Simulation summary

the transition state for diffusion of O into the Al/Rh-terminated RhAl(110) surface (1.3 O atoms/nm², between its most stable site up to 2.15 Å deep and that 2.15 to 4.3 Å deep) was studied in rev-vdW-DF2, where its O z-coordinate relative to the top atoms of the clean slab (positive towards vacuum) equals -2.21 Å, its d_min(O–Al) equals 1.75 Å and its Bader effective charge of O equals -1.43 e. Within rev-vdW-DF2, atomic O on the Ru(10-11) surface (the most weakly bound atom of an adsorbed layer of 15.1 O atoms/nm² (10 per cell), with the others left on the surface, most stable site) is found to have an O z-coordinate relative to the top atoms of the clean slab (positive towards vacuum) of 1.49 Å, a d_min(O–Ru) of 1.92 Å and a distance d_O–O to the nearest neighbouring O of the overlayer of 2.53 Å. Within rev-vdW-DF2, the transition state for diffusion of O into the Si-terminated C49-TiSi2(021) surface (axes a < c < b, 1.2 O atoms/nm², between its most stable site on the surface and that up to 2.37 Å deep) (remark: the real surface would probably be partly covered by its own adatoms; the saddle leads to a state with a displaced host atom) is found to have an O z-coordinate relative to the top atoms of the clean slab (positive towards vacuum) of -2.01 Å, a d_min(O–Si) of 1.71 Å, a d_min(O–Ti) of 2.01 Å and a Bader effective charge of O of -1.62 e.